Relaxed structures from a DFT study of Mg on Si's site next to interstitial F in SiO2 (P3221)

They can include metastable forms and reference structures, such as a clean host or a free molecule. Learned potentials proposed many of the starting structures, and made any amorphous part.

A periodic cell (FMgO96Si47, charge -2, net moment 1 μB), relaxed in HSE06:
145
Lattice="-12.4556 4.3147 0 -2.4911 -12.9442 0 7.4733 4.3147 10.9336" pbc="T T T"
Si -13.646 -6.423 0.005
Si -8.677 -6.387 0.011
Si -6.095 -2.053 0.023
Mg -1.055 -1.964 0
Si -8.563 2.292 0.06
F -11.543 1.617 0.191
O -4.724 -10.404 0.637
O -9.752 -1.802 0.633
O -7.07 2.586 0.618
O -7.259 -6.162 0.735
O -2.26 -6.164 0.703
O -12.219 -6.133 0.705
O -4.702 -1.823 0.758
O -9.746 -6.872 1.116
O -4.757 -6.841 1.107
O -12.214 -2.534 1.139
O -7.244 -2.498 1.076
O -4.661 1.787 1.143
O -2.242 -11.105 1.157
O 0.471 -0.929 1.23
O -9.462 1.98 1.349
O -2.168 -2.551 1.409
Si -3.703 -10.889 1.787
Si -11.165 -6.59 1.834
Si -6.169 -6.601 1.842
Si -1.185 -6.568 1.828
Si -8.678 -2.235 1.753
Si -11.043 2.134 1.798
Si -6.101 2.071 1.801
Si -3.609 -2.274 1.9
O -9.154 -3.594 2.482
O 0.813 -3.55 2.473
O -6.665 0.722 2.478
O -1.712 0.713 2.51
O -6.613 -7.967 2.574
O -11.657 -7.935 2.56
O -1.657 -7.927 2.564
O -4.262 -3.599 2.596
O -3.581 -9.711 2.901
O -10.998 -5.412 2.927
O -1.066 -5.383 2.904
O -8.551 -1.068 2.86
O -6.068 -5.449 2.961
O -3.655 -1.07 3.023
O -5.997 3.201 2.951
O 1.628 -1.301 3.231
Si -2.617 -8.653 3.637
Si -10.052 -4.303 3.618
Si -0.119 -4.251 3.56
Si -7.607 0.017 3.584
Si -2.628 -0.001 3.628
Si -7.573 -8.641 3.685
Si -5.152 -4.332 3.685
Si -9.991 4.266 3.741
O -8.548 1.099 4.312
O -3.497 1.152 4.347
O -8.517 -7.526 4.359
O -3.535 -7.549 4.369
O -6.119 -3.279 4.43
O -10.982 -3.213 4.351
O -1.055 -3.21 4.353
O 1.506 1.043 4.451
O -1.698 -9.39 4.739
O -9.079 -4.998 4.698
O 0.808 -4.992 4.665
O -6.67 -0.713 4.682
O -1.666 -0.676 4.745
O -4.209 -5.042 4.788
O -4.192 3.615 4.841
O -8.937 3.7 4.834
Si 1.294 -6.322 5.411
Si -1.204 -2.049 5.445
Si -8.618 2.245 5.446
Si -8.651 -6.352 5.466
Si -3.696 -6.395 5.486
Si -6.217 -2.048 5.463
Si -3.66 2.245 5.506
Si 1.314 2.238 5.51
O -9.752 -1.65 6.106
O -7.17 2.355 6.12
O -7.233 -6.123 6.192
O -2.28 -6.1 6.194
O -4.798 -1.786 6.184
O 0.19 -1.794 6.213
O -2.252 2.544 6.23
O 2.699 2.584 6.244
O 0.218 -6.793 6.522
O -2.304 -2.526 6.531
O 2.719 -2.481 6.538
O -7.274 6.185 6.543
O -4.752 -6.886 6.591
O -7.297 -2.438 6.589
O -4.698 1.657 6.588
O 0.226 1.783 6.613
Si -8.75 -2.212 7.244
Si -6.184 -6.656 7.308
Si -1.177 -6.543 7.285
Si -3.71 -2.276 7.27
Si 1.311 -2.23 7.281
Si -6.136 1.92 7.271
Si -1.18 2.073 7.339
Si 3.805 2.116 7.341
O 3.123 -7.9 7.798
O -4.146 4.881 7.917
O -1.669 -7.884 8.027
O -4.197 -3.643 7.97
O 0.871 -3.592 8.027
O -6.663 0.557 7.957
O -1.681 0.714 8.047
O 3.325 0.714 7.982
O -6.009 -5.495 8.422
O -1.013 -5.374 8.381
O 3.84 -5.439 8.433
O -3.52 -1.141 8.401
O 1.455 -1.065 8.383
O -6.039 3.071 8.351
O -1.004 3.227 8.448
O 3.909 3.243 8.47
Si -5.204 4.294 9.039
Si 2.359 -8.526 9.11
Si -5.088 -4.372 9.11
Si -0.098 -4.278 9.121
Si -7.61 -0.062 9.105
Si -2.62 -0.023 9.131
Si 2.414 0.016 9.104
Si -0.067 4.329 9.163
O -6.181 5.386 9.536
O 1.324 -7.366 9.659
O -6.012 -3.273 9.838
O -1.075 -3.175 9.777
O 3.944 -3.245 9.812
O -3.602 1.02 9.844
O 1.478 1.099 9.837
O -1.009 5.381 9.936
O -4.254 3.527 10.134
O -4.094 -5.032 10.195
O -6.661 -0.762 10.2
O 3.318 -0.732 10.205
O 0.916 3.626 10.226
O 5.831 4.006 10.235
O 0.779 -4.924 10.307
O -1.679 -0.695 10.26
Si 1.308 -6.342 10.892
Si 3.799 -2.082 10.922
Si -3.73 2.244 10.897

A periodic cell (FMgO96Si47, charge -2, net moment 1 μB), relaxed in DD-r2SCAN (41.7% exact exchange):
145
Lattice="-12.2604 4.2471 0 -2.4521 -12.7414 0 7.3562 4.2471 10.7833" pbc="T T T"
Si -13.422 -6.285 0.001
Si -8.525 -6.263 0.009
Si -5.982 -1.997 0.025
Si -8.429 2.277 0.054
F -11.348 1.636 0.157
O -4.623 -10.226 0.603
O -9.558 -1.763 0.59
O -6.939 2.546 0.588
O -7.094 -6.057 0.683
O -2.168 -6.077 0.651
O -11.983 -6.032 0.658
O -4.572 -1.803 0.713
O -9.545 -6.765 1.134
O -4.63 -6.741 1.123
O -7.085 -2.45 1.103
O -4.562 1.751 1.143
O -2.173 -10.897 1.173
O -11.97 -2.505 1.172
O 0.495 -0.856 1.212
O -9.301 1.94 1.34
O -2.076 -2.519 1.422
Si -8.532 -2.217 1.73
Si -3.642 -10.728 1.763
Si -10.977 -6.51 1.806
Si -6.053 -6.52 1.81
Si -1.15 -6.49 1.808
Si -6.003 2.013 1.773
Si -10.873 2.097 1.763
Si -3.524 -2.268 1.871
O -9.033 -3.58 2.404
O 0.764 -3.514 2.389
O -6.584 0.666 2.406
O -1.705 0.671 2.444
O -11.495 -7.855 2.481
O -6.53 -7.884 2.494
O -1.655 -7.842 2.503
O -4.19 -3.596 2.519
O -3.565 -9.589 2.904
O -10.849 -5.368 2.924
O -1.071 -5.332 2.901
O -8.448 -1.091 2.865
O -5.926 3.108 2.942
O -5.988 -5.403 2.951
O -3.606 -1.099 3.008
O 1.579 -1.313 3.208
Si -0.143 -4.174 3.506
Si -7.515 0.018 3.539
Si -7.475 -8.509 3.627
Si -2.612 -8.512 3.595
Si -5.089 -4.263 3.628
Si -9.918 -4.236 3.564
Si -2.61 0 3.579
Si -9.864 4.198 3.681
O -10.834 -3.123 4.249
O -8.434 1.125 4.225
O -8.403 -7.374 4.256
O -3.518 -7.384 4.273
O -6.043 -3.176 4.309
O -1.064 -3.12 4.271
O 1.453 1.069 4.338
O -3.479 1.162 4.254
O 0.791 -4.862 4.624
O -1.708 -9.198 4.724
O -8.951 -4.878 4.663
O -6.586 -0.654 4.66
O -1.659 -0.621 4.719
O -4.176 -4.916 4.773
O -4.136 3.597 4.798
O -8.827 3.684 4.796
Si 1.292 -6.193 5.329
Si -3.634 -6.269 5.417
Si -8.5 -6.234 5.385
Si -6.104 -1.995 5.383
Si -1.166 -1.988 5.379
Si -8.465 2.24 5.372
Si -3.586 2.232 5.426
Si 1.305 2.223 5.431
O -9.546 -1.63 5.986
O -7.003 2.342 5.988
O -7.072 -6.036 6.069
O -2.202 -6.001 6.07
O -4.673 -1.76 6.057
O 0.245 -1.751 6.093
O -2.162 2.502 6.1
O 2.705 2.543 6.116
O 0.262 -6.671 6.462
O -2.212 -2.477 6.494
O -7.132 -2.417 6.529
O 2.735 -2.44 6.496
O -4.574 1.649 6.54
O -7.112 6.08 6.484
O -4.632 -6.783 6.55
O 0.275 1.741 6.562
Si -8.592 -2.204 7.142
Si -6.078 -6.573 7.215
Si -1.146 -6.459 7.181
Si -3.638 -2.259 7.173
Si 1.312 -2.216 7.186
Si -6.028 1.882 7.165
Si -1.145 2.013 7.235
Si 3.761 2.062 7.239
O 3.065 -7.814 7.665
O -4.153 -3.622 7.826
O -6.585 0.52 7.795
O 3.251 0.668 7.84
O -4.105 4.772 7.796
O -1.657 -7.804 7.875
O 0.834 -3.58 7.873
O -1.679 0.659 7.895
O -5.948 -5.434 8.339
O 3.767 -5.392 8.342
O -1.033 -5.326 8.303
O -3.502 -1.157 8.326
O 1.415 -1.094 8.319
O -5.984 2.995 8.274
O -1.005 3.134 8.367
O 3.828 3.162 8.382
Si -5.161 4.229 8.924
Si 2.301 -8.392 8.983
Si -5.04 -4.295 8.985
Si -0.123 -4.212 8.992
Si -7.512 -0.052 8.968
Si -2.607 -0.023 9.006
Si 2.355 0.018 8.986
Si -0.085 4.261 9.033
O -6.121 5.342 9.373
O 1.285 -7.22 9.496
O -1.076 -3.086 9.607
O 3.856 -3.15 9.628
O -5.95 -3.175 9.668
O -3.57 1.048 9.673
O 1.43 1.123 9.669
O -1.017 5.337 9.755
O -4.238 3.507 10.047
O -4.059 -4.906 10.091
O -6.565 -0.691 10.084
O 3.253 -0.672 10.111
O 0.888 3.615 10.123
O 5.721 3.984 10.121
O 0.746 -4.814 10.189
O -1.675 -0.644 10.152
Si 1.293 -6.223 10.737
Si 3.76 -2.028 10.768
Si -3.664 2.23 10.755
Mg 6.334 2.339 10.778

A periodic cell (FMgO96Si47, charge -2, net moment 1 μB), relaxed in r2SCAN:
145
Lattice="-12.2978 4.2601 0 -2.4596 -12.7802 0 7.3787 4.2601 10.8319" pbc="T T T"
Si -13.459 -6.291 0
Si -8.542 -6.27 0.009
Si -5.997 -1.992 0.027
Mg -1.006 -1.887 0.004
F -11.337 1.639 0.11
Si -8.453 2.291 0.055
O -4.617 -10.239 0.591
O -2.143 -6.084 0.629
O -11.995 -6.039 0.64
O -9.564 -1.757 0.572
O -6.938 2.554 0.568
O -7.085 -6.061 0.662
O -4.561 -1.796 0.693
O -7.083 -2.466 1.135
O -2.158 -10.941 1.198
O -9.546 -6.79 1.162
O -4.613 -6.771 1.155
O -11.978 -2.532 1.198
O 0.511 -0.889 1.195
O -4.552 1.745 1.168
O -2.06 -2.551 1.434
O -9.3 1.932 1.374
Si -8.554 -2.233 1.741
Si -3.651 -10.772 1.772
Si -6.065 -6.551 1.819
Si -11.004 -6.536 1.813
Si -1.145 -6.52 1.815
Si -6.019 2.006 1.78
Si -10.893 2.096 1.774
Si -3.525 -2.294 1.872
O -9.067 -3.619 2.394
O -6.606 0.636 2.4
O -1.718 0.644 2.435
O -11.519 0.703 2.374
O -11.53 -7.906 2.47
O -6.557 -7.94 2.476
O -1.666 -7.892 2.492
O -4.214 -3.643 2.494
O -3.594 -9.641 2.944
O -1.085 -5.365 2.934
O -8.498 -1.111 2.904
O -10.907 -5.401 2.962
O -6.031 -5.444 2.993
O -3.632 -1.131 3.04
O -5.973 3.099 2.973
O 1.557 -1.326 3.244
Si -0.145 -4.185 3.52
Si -7.512 -8.538 3.638
Si -2.634 -8.535 3.614
Si -5.118 -4.277 3.64
Si -9.963 -4.247 3.582
Si -7.548 0.017 3.559
Si -2.633 -0.007 3.595
Si -9.909 4.22 3.696
O -10.892 -3.113 4.248
O -8.48 1.146 4.229
O -8.45 -7.381 4.251
O -3.559 -7.385 4.266
O -6.085 -3.167 4.3
O -1.08 -3.107 4.264
O 1.432 1.102 4.328
O -3.523 1.174 4.251
O -8.985 -4.866 4.708
O 0.795 -4.843 4.672
O -6.609 -0.63 4.709
O -1.719 -9.186 4.777
O -4.193 -4.898 4.816
O -1.669 -0.594 4.765
O -4.152 3.631 4.833
O -8.869 3.721 4.838
Si -3.642 -6.276 5.44
Si -8.52 -6.246 5.408
Si 1.305 -6.199 5.357
Si -6.114 -1.996 5.408
Si -1.158 -1.983 5.404
Si -3.594 2.245 5.447
Si -8.485 2.259 5.399
Si 1.316 2.248 5.456
O -9.542 -1.629 5.994
O -6.996 2.369 5.989
O -7.067 -6.046 6.074
O -2.182 -6.01 6.067
O -4.656 -1.763 6.061
O 0.278 -1.74 6.098
O -2.141 2.514 6.097
O 2.744 2.564 6.12
O 0.291 -6.697 6.518
O -2.185 -2.5 6.547
O -7.106 6.08 6.536
O -4.619 -6.81 6.604
O 2.775 -2.458 6.555
O -7.122 -2.443 6.585
O -4.564 1.654 6.595
O 0.306 1.738 6.613
Si -6.092 -6.601 7.249
Si -1.146 -6.488 7.212
Si -3.637 -2.282 7.204
Si -8.607 -2.224 7.177
Si 1.323 -2.233 7.222
Si -6.044 1.889 7.199
Si -1.143 2.007 7.263
Si 3.78 2.059 7.274
O 3.07 -7.864 7.682
O -4.161 -3.666 7.841
O -6.612 0.504 7.809
O -4.122 4.763 7.817
O -1.67 -7.857 7.885
O 0.828 -3.622 7.883
O -1.685 0.628 7.901
O 3.253 0.645 7.856
O -6.036 2.999 8.334
O -5.99 -5.461 8.396
O -1.069 -5.357 8.362
O 3.763 -5.424 8.4
O -3.532 -1.183 8.385
O 1.398 -1.119 8.386
O -1.037 3.125 8.423
O 3.819 3.157 8.441
Si 2.298 -8.416 9.027
Si -5.065 -4.307 9.027
Si -0.139 -4.227 9.031
Si -7.546 -0.046 9.008
Si -2.623 -0.026 9.043
Si 2.349 0.019 9.031
Si -5.196 4.251 8.968
Si -0.103 4.273 9.071
O -6.155 5.388 9.408
O 1.265 -7.225 9.52
O -1.1 -3.077 9.631
O 3.842 -3.138 9.649
O -5.989 -3.16 9.683
O -3.6 1.065 9.691
O 1.406 1.144 9.692
O -1.051 5.37 9.773
O -4.266 3.536 10.114
O -4.078 -4.891 10.164
O -6.589 -0.657 10.154
O -1.679 -0.617 10.217
O 3.26 -0.64 10.185
O 0.881 3.654 10.19
O 5.732 4.03 10.19
O 0.742 -4.804 10.253
Si 1.3 -6.234 10.786
Si 3.779 -2.021 10.819
Si -3.671 2.241 10.803
